## Ti(101̄0) with a PdSi(011) overlayer
r2SCAN+rVV10 results
interface separation energy: 3.60 J/m^2
minimum atom–atom distance between film and substrate: 2.42 Å
contact potential across the interface: 0.819 eV

## AlInP₂(100) [zincblende (110)] with a CuAlS₂(101) overlayer
r2SCAN+rVV10 results
interface separation energy: 1.12 J/m^2
minimum atom–atom distance between film and substrate: 2.18 Å
interfacial dipole energy: 0.0124 eV

## Nb₄N₅(001) with an Al(100) overlayer
r2SCAN+rVV10 results
interface separation energy: 1.59 J/m^2
minimum atom–atom distance between film and substrate: 1.89 Å
contact potential across the interface: 1.25 eV

## KCl(100) with a TaB(010) overlayer
r2SCAN+rVV10 results
remark: this method failed a lab check: work of separation
interface separation energy: 0.486 J/m^2

## TiSb₂(110) with an AuSn₄(010) overlayer
r2SCAN+rVV10 results
interface separation energy: 1.43 J/m^2
minimum atom–atom distance between film and substrate: 2.76 Å
contact potential across the interface: -0.324 eV

## BaMg₂P₂(0001) with an AgAlTe₂(101) overlayer
r2SCAN+rVV10 results
interface separation energy: 0.662 J/m^2
minimum atom–atom distance between film and substrate: 2.44 Å
interfacial dipole energy: 1.04 eV

## P63/mmc MoSe2(0001) on Pm-3m CsAu(110), fit 2
r2SCAN+rVV10 results
interface separation energy: 0.387 J/m^2
minimum atom–atom distance between film and substrate: 3.41 Å
interfacial dipole energy: 0.967 eV

## Ia-3 Gd2O3(110) on Pm-3m CsPbBr3(110)
r2SCAN+rVV10 results
interface separation energy: 0.772 J/m^2
minimum atom–atom distance between film and substrate: 2.13 Å
interfacial dipole energy: -2.19 eV

## Im-3m Nb(110) on P63/mmc SrAgP(10-10)
r2SCAN+rVV10 results
remark: this method failed a lab check: work of separation
interface separation energy: 2.20 J/m^2

## CaO(100) with a Na(100) overlayer
r2SCAN+rVV10 results
remark: this method failed a lab check: work of separation
interface separation energy: 0.310 J/m^2

## Ga₂AsP(100) [zincblende (110)] with a Pd(110) overlayer
r2SCAN+rVV10 results
remark: this method failed a lab check: work of separation
interface separation energy: 3.04 J/m^2

## rhombohedral Al₂O₃(011̄2) with a Li₂ZrF₆(101̄0) overlayer
r2SCAN+rVV10 results
interface separation energy: 1.44 J/m^2
minimum atom–atom distance between film and substrate: 1.93 Å
interfacial dipole energy: -1.52 eV

## Pr₂O₂S(011̄1) with a NbPd₃(001) overlayer
r2SCAN+rVV10 results
remark: this method failed a lab check: work of separation
interface separation energy: 2.26 J/m^2

## tetragonal HfO₂(001) with a MgSiAs₂(001) overlayer
r2SCAN+rVV10 results
interface separation energy: 1.19 J/m^2
minimum atom–atom distance between film and substrate: 1.71 Å
interfacial dipole energy: 0.490 eV

## SrCO₃(101) with a ZnPtF₆(011̄2) overlayer
r2SCAN+rVV10 results
interface separation energy: 0.749 J/m^2
minimum atom–atom distance between film and substrate: 1.97 Å
interfacial dipole energy: 1.51 eV

## hexagonal Co(0001) with a Cu(111) overlayer
r2SCAN+rVV10 results
interface separation energy: 4.10 J/m^2
minimum atom–atom distance between film and substrate: 2.53 Å
contact potential across the interface: -0.0524 eV

## NbO(110) with an In(101) overlayer, fit 3
r2SCAN+rVV10 results
interface separation energy: 1.82 J/m^2
minimum atom–atom distance between film and substrate: 2.45 Å
contact potential across the interface: 1.44 eV

## RbTmO₂(101̄1) with a ZnSe(110) overlayer
r2SCAN+rVV10 results
interface separation energy: 0.745 J/m^2
minimum atom–atom distance between film and substrate: 1.88 Å
interfacial dipole energy: 3.09 eV

## Im-3m Mo(100) on P42/nmc ZrO2(001), fit 2
r2SCAN+rVV10 results
remark: this method failed a lab check: work of separation
interface separation energy: 2.39 J/m^2

## rhombohedral Al₂O₃(011̄2) with a NbBO₄(110) overlayer
r2SCAN+rVV10 results
interface separation energy: 0.768 J/m^2
minimum atom–atom distance between film and substrate: 1.82 Å
interfacial dipole energy: 1.25 eV

## Te(101̄0) with a TaNi₂(001) overlayer
r2SCAN+rVV10 results
remark: this method failed a lab check: work of separation
interface separation energy: 2.72 J/m^2

## TiW(100) [bcc (100)] with a Mg(101̄0) overlayer
r2SCAN+rVV10 results
interface separation energy: 2.42 J/m^2
minimum atom–atom distance between film and substrate: 2.83 Å
contact potential across the interface: -0.196 eV

## InSe(0001) (P6₃/mmc) with a Ni₅Ge₃(100) overlayer
r2SCAN+rVV10 results
remark: this method failed a lab check: work of separation
interface separation energy: 0.899 J/m^2

## MoO₃(100) with a SrN₂O₆(100) overlayer
r2SCAN+rVV10 results
interface separation energy: 0.215 J/m^2
minimum atom–atom distance between film and substrate: 2.57 Å
interfacial dipole energy: 0.654 eV